optB88-vdW predicts that vacancy-ordered double perovskite cesium hafnium iodide has a bulk modulus B<sub>0</sub> of 13 GPa.